quartz (silica) (space group P3_221), Ge–F defect pair (Ge_Si–F_O), lowest formation energy configuration for each q
functional: HSE06 hybrid DFT
remark: the supercell may bias an open shell's anisotropy; not checked against measurements
slope of the defect formation energy versus biaxial strain in the (001) plane (tensile positive) for charge state 0: -76 meV/%
strain sensitivity of the defect formation energy under [100] uniaxial tensile stress, signed minimum over orientations (q = 0): -51 meV/%
strain derivative of the defect formation energy for uniaxial stress along [100] (tensile strain positive), charge state 0, maximum over defect orientations: -23 meV/%